First-principles data

Formula  Space group  Method  Magnetic moment [μB per atom]
tetragonal Y2CoNiO6  P4mm, No. 99  PBEsol  0.04